Relaxed structures from a DFT study of the aqueous equilibrium [V(H2O)6]³⁺ + C2O4²⁻ ⇌ [V(C2O4)(H2O)4]⁺ + 2 H2O; ligand, in any protonation state: oxalate

They can include metastable forms and fragments. Learned potentials proposed many of the starting structures.

A dissolved species (2 C, 8 H, 8 O and 1 V atoms, charge +1, triplet), relaxed in B3LYP-D4 in a continuum of water:
19
pbc="F F F"
V -0.2 0.29 0.006
O 0.377 -3.548 1.003
C 0.412 -2.401 0.585
O -0.542 -1.527 0.662
C 1.668 -1.82 -0.137
O 1.52 -0.564 -0.418
O 2.65 -2.505 -0.38
O -1.195 -0.281 -1.719
O -1.978 1.006 0.699
O 0.65 0.959 1.767
O 0.34 2.016 -0.928
H -1.066 -1.194 -2.028
H -1.149 0.288 -2.506
H -2.066 1.449 1.56
H -2.821 0.559 0.508
H 0.589 1.903 1.994
H 1.567 0.688 1.947
H 0.026 2.265 -1.814
H 1.216 2.418 -0.801

A dissolved species (2 C, 10 H, 9 O and 1 V atoms, charge +1, triplet), relaxed in B3LYP-D4 in a continuum of water:
22
pbc="F F F"
V -0.136 -0.114 -0.059
O 2.35 3.044 0.641
C 1.782 1.961 0.553
O 0.608 1.757 0.061
C 2.43 0.643 1.047
O 1.661 -0.37 0.844
O 3.543 0.613 1.561
O -1.667 -1.394 -0.875
O 1.027 -0.78 -1.67
O -0.306 -1.807 1.242
O -1.132 1.014 -1.614
O -1.477 0.676 1.343
H -1.761 -1.414 -1.843
H -1.628 -2.323 -0.595
H 0.58 -1.24 -2.399
H 1.811 -1.308 -1.444
H -1.125 -1.918 1.754
H 0.427 -1.82 1.882
H -0.86 1.946 -1.556
H -2.104 1.021 -1.594
H -2.31 0.199 1.495
H -1.712 1.612 1.228

A dissolved species (2 C, 10 H, 9 O and 1 V atoms, charge +1, triplet), relaxed in B3LYP-D4 in a continuum of water:
22
pbc="F F F"
V 0.064 0.366 0.696
O -1.235 -2.028 -3.566
C -0.715 -1.628 -2.425
O -0.498 -2.406 -1.515
C -0.402 -0.097 -2.389
O -0.004 0.405 -1.298
O -0.561 0.499 -3.459
O 0.812 -1.571 0.646
O 0.363 0.608 2.768
O -1.642 -0.239 0.988
O 2.101 0.926 0.574
O -0.392 2.402 0.679
H -0.269 0.151 3.348
H 2.494 1.547 1.209
H -0.71 2.801 1.507
H -2.18 0.278 1.609
H 0.648 -2.116 1.432
H 0.371 -2.025 -0.119
H -1.29 -1.25 -4.166
H -0.977 2.725 -0.027
H 2.773 0.248 0.391
H 1.247 0.403 3.117

A dissolved species (2 C, 10 H, 9 O and 1 V atoms, charge +1, triplet), relaxed in B3LYP-D4 in a continuum of water:
22
pbc="F F F"
V 0.101 0.055 0.145
O -1.166 -2.717 -2.577
C -0.913 -1.724 -1.904
O -0.233 -1.701 -0.81
C -1.399 -0.308 -2.302
O -1.028 0.58 -1.444
O -2.056 -0.102 -3.316
O 0.044 -1.483 1.634
O 1.935 -0.242 -0.822
O 0.559 2.129 -0.252
O 1.291 0.757 1.805
O -1.645 0.631 1.151
H -0.439 -1.311 2.46
H -0.325 -2.302 1.261
H 2.733 0.16 -0.44
H 2.162 -1.161 -1.043
H 0.463 2.75 0.491
H -0.03 2.459 -0.953
H 1.568 0.08 2.444
H 2.092 1.267 1.599
H -2.135 1.377 0.766
H -1.58 0.807 2.105

A dissolved species with 12 outer waters (2 C, 32 H, 20 O and 1 V atoms, charge +1, triplet), relaxed in B3LYP-D4 in a continuum of water:
55
pbc="F F F"
V 0.937 0.723 0.198
O 1.888 -2.667 2.172
C 1.821 -1.57 1.609
O 0.743 -0.907 1.413
C 3.094 -0.872 1.045
O 2.824 0.212 0.387
O 4.208 -1.338 1.228
O 0.575 -0.541 -1.29
O -1.105 1.228 0.027
O 0.93 1.932 1.811
O 1.449 2.279 -1.038
H -0.02 -1.33 -1.08
H 0.277 -0.193 -2.18
H -1.327 2.065 0.504
H -1.759 0.526 0.316
H 0.697 1.532 2.708
H 0.363 2.737 1.707
H 0.802 3.017 -1.186
H 1.77 2.007 -1.946
O 2.179 1.437 -3.458
H 1.352 0.981 -3.73
H 2.316 2.137 -4.114
O 0.253 0.879 4.125
H -0.422 0.192 3.917
H -0.192 1.515 4.705
O -1.888 2.142 -2.497
H -1.726 1.74 -1.612
H -2.851 2.178 -2.598
O -1.16 -2.439 -0.801
H -0.829 -3.121 -0.163
H -1.825 -1.917 -0.296
O -0.395 4.211 -1.491
H -1.025 3.658 -2.012
H -0.177 4.982 -2.036
O -1.472 -2.27 -3.578
H -1.434 -2.427 -2.607
H -2.407 -2.364 -3.814
O -0.309 0.217 -3.683
H -0.978 0.888 -3.415
H -0.795 -0.639 -3.785
O -2.724 -0.738 0.749
H -3.685 -0.614 0.764
H -2.444 -0.928 1.679
O -0.273 -4.178 1.123
H 0.469 -3.724 1.577
H 0.102 -5.016 0.81
O -1.374 -1.134 3.073
H -0.593 -1.238 2.476
H -1.455 -1.973 3.552
O -0.981 3.708 1.116
H -1.574 4.289 1.614
H -0.826 4.129 0.238
O 4.041 -4.438 2.489
H 3.328 -3.772 2.373
H 3.604 -5.194 2.907

A dissolved species with 12 outer waters (2 C, 34 H, 21 O and 1 V atoms, charge +1, triplet), relaxed in B3LYP-D4 in a continuum of water:
58
pbc="F F F"
V 0.398 0.163 0.319
O 3.097 3.23 0.584
C 2.47 2.167 0.622
O 1.217 2.025 0.416
C 3.169 0.824 0.933
O 2.369 -0.169 0.854
O 4.368 0.765 1.225
O -1.012 -1.367 -0.27
O 1.306 -0.292 -1.509
O 0.46 -1.42 1.808
O -0.88 1.251 -0.954
O -0.784 0.941 1.86
H -1.538 -1.273 -1.113
H -0.584 -2.253 -0.306
H 0.724 -0.43 -2.307
H 1.939 -1.05 -1.463
H -0.388 -1.581 2.252
H 1.147 -1.326 2.538
H -0.752 2.233 -0.948
H -1.855 1.116 -0.832
H -1.612 0.42 1.981
H -1.07 1.895 1.758
O -3.546 0.819 -0.634
H -3.579 0.351 0.231
H -4.147 1.575 -0.563
O 4.74 -1.59 2.641
H 4.704 -0.792 2.061
H 4.755 -2.341 2.029
O -1.545 3.486 1.646
H -1.351 3.744 0.712
H -2.505 3.584 1.744
O 1.605 5.225 -0.614
H 2.17 4.542 -0.178
H 2.069 5.45 -1.435
O -2.957 -0.705 1.584
H -3.435 -1.332 2.147
H -2.368 -1.235 1.003
O -0.234 -0.555 -3.686
H -1.133 -0.752 -3.329
H -0.001 -1.321 -4.233
O 2.247 -1.253 3.745
H 2.103 -1.918 4.436
H 3.152 -1.439 3.384
O -0.769 3.969 -0.935
H -1.321 4.451 -1.568
H 0.098 4.455 -0.887
O 0.65 -3.555 0.046
H 0.426 -4.466 0.289
H 0.728 -3.06 0.889
O -4.15 -3.282 -2.894
H -4.397 -3.371 -3.828
H -3.688 -4.11 -2.686
O -2.592 -1.078 -2.411
H -3.163 -1.864 -2.591
H -3.156 -0.404 -1.977
O 3.007 -2.353 -0.876
H 2.275 -2.956 -0.621
H 3.118 -1.79 -0.087
